r²SCAN shifted to the HSE06 gap gives RaCuTe2O7 (Ama2) a long-wavelength index of refraction of 1.98, an ε_∞ of 3.93, a refractive index n (λ = 589 nm) of 2.03, a Δn (long-wavelength limit) of 0.163, a double refraction for 589 nm light of 0.203 and a ν_d of 25. r²SCAN shifted to the HSE06 gap gives the cesium potassium magnesium fluoride Cs2KMg2F7 (I4/mmm) a long-wavelength index of refraction of 1.49, an ε_∞ of 2.22, a refractive index n (λ = 589 nm) of 1.50, a Δn (long-wavelength limit) of 0.002, a double refraction for 589 nm light of 0.003 and a ν_d of 95. r²SCAN+rVV10 shifted to the HSE06 gap gives the rubidium potassium iridium bromide Rb2KIrBr6 (Fm-3m) a long-wavelength index of refraction of 1.84, an ε_∞ of 3.37, a refractive index n (λ = 589 nm) of 1.88, a ν_d of 24, a direct absorption onset at α = 1 μm⁻¹ of 3.52 eV and a calculated optical absorption onset relative to E_g of 0.46 eV. r²SCAN+rVV10 shifted to the HSE06 gap predicts that the sodium yttrium chloride Na2YCl5 (Cmcm) has a long-wavelength index of refraction of 1.60, an ε_∞ of 2.56, a refractive index n (λ = 589 nm) of 1.62, a Δn (long-wavelength limit) of 0.038, a double refraction for 589 nm light of 0.041 and a ν_d of 41. r²SCAN+rVV10 shifted to the HSE06 gap predicts that the cesium cerium manganese telluride CsCeMnTe3 (Cmcm) has a long-wavelength index of refraction of 2.29, an ε_∞ of 5.26, a refractive index n (λ = 589 nm) of 2.43, a Δn (long-wavelength limit) of 0.156, a double refraction for 589 nm light of 0.212 and a direct absorption onset at α = 1 μm⁻¹ of 2.47 eV. r²SCAN shifted to the HSE06 gap predicts that copper(II) hexafluorosilicate (P-1) has a long-wavelength index of refraction of 1.42, an ε_∞ of 2.03, a refractive index n (λ = 589 nm) of 1.43, a Δn (long-wavelength limit) of 0.048, a double refraction for 589 nm light of 0.052 and a ν_d of 96. r²SCAN+rVV10 shifted to the HSE06 gap gives C7H2F4N2O (P21/c) a long-wavelength index of refraction of 1.72, an ε_∞ of 2.95, a refractive index n (λ = 589 nm) of 1.76, a Δn (long-wavelength limit) of 0.351, a double refraction for 589 nm light of 0.392 and a ν_d of 24. r²SCAN shifted to the HSE06 gap gives Y2Ag2Se3S (Cm) a long-wavelength index of refraction of 2.70, an ε_∞ of 7.28, a refractive index n (λ = 589 nm) of 2.99, a Δn (long-wavelength limit) of 0.094, a double refraction for 589 nm light of 0.068 and a direct absorption onset at α = 1 μm⁻¹ of 2.41 eV. r²SCAN shifted to the HSE06 gap + spin-orbit coupling predicts that C18H18Bi2Br6S4 (P-1) has a long-wavelength index of refraction of 2.15, an ε_∞ of 4.63, a refractive index n (λ = 589 nm) of 2.40, a Δn (long-wavelength limit) of 0.385, a double refraction for 589 nm light of 0.558 and a direct absorption onset at α = 1 μm⁻¹ of 2.39 eV. r²SCAN+rVV10 shifted to the HSE06 gap predicts that Tl3Sc2USe6 (C2/m) has a long-wavelength index of refraction of 3.01, an ε_∞ of 9.07, a refractive index n (λ = 589 nm) of 2.50, a Δn (long-wavelength limit) of 0.101, a double refraction for 589 nm light of 0.628 and a direct absorption onset at α = 1 μm⁻¹ of 1.36 eV. r²SCAN+rVV10 shifted to the HSE06 gap predicts that KCd4SbP2 (R-3m) has a long-wavelength index of refraction of 3.52, an ε_∞ of 12.4, a refractive index n (λ = 589 nm) of 3.79, a Δn (long-wavelength limit) of 0.469, a double refraction for 589 nm light of 0.169 and a direct absorption onset at α = 1 μm⁻¹ of 1.36 eV. r²SCAN+rVV10 shifted to the HSE06 gap predicts that the gallium rhodium fluoride GaRhF6 (C2/m) has a long-wavelength index of refraction of 1.65, an ε_∞ of 2.71, a refractive index n (λ = 589 nm) of 1.67, a Δn (long-wavelength limit) of 0.125, a double refraction for 589 nm light of 0.136 and a ν_d of 42.